DFT results

Compound, Symmetry, Case, Functional, Remark, Result
Y2NiZn3, Pmm2, -, r2SCAN meta-GGA, -, average DOS within approximately ±0.2 eV of the Fermi level 0.732 states/eV per atom
VNi2Pb, P2_1/m, -, BEEF-vdW, -, average DOS within approximately ±0.2 eV of the Fermi level 1.022 states/eV per atom
ZrScC4, P6/mmm, on the lattice of ZrScB4, LAK, -, average DOS within approximately ±0.2 eV of the Fermi level 0.332 states/eV per atom
CsRbAuBr4, Pmmm, -, DFT-LDA, -, average DOS within approximately ±0.2 eV of the Fermi level 0.430 states/eV per atom
Cd4Sb2Se, I4/mmm, -, r2SCAN meta-GGA, -, average DOS within approximately ±0.2 eV of the Fermi level 0.394 states/eV per atom
Pt5InAl4, P4/mmm, -, DFT (PBEsol), -, average DOS within approximately ±0.2 eV of the Fermi level 0.302 states/eV per atom
Cs3FeSe4, I4/mmm, -, vdW-DF-C09, not the ground state, average DOS within approximately ±0.2 eV of the Fermi level 0.771 states/eV per atom; spin polarisation of the electronic states near the Fermi level -27.87 %; maximum atom-resolved spin moment 2.904 μ_B
Pt4Co4Ga, I4/mmm, -, r2SCAN meta-GGA, -, average DOS within approximately ±0.2 eV of the Fermi level 0.605 states/eV per atom; spin polarisation of the electronic states near the Fermi level -55.12 %; maximum atom-resolved spin moment 2.068 μ_B; M_orb for the most magnetic atomic species 0.079 μ_B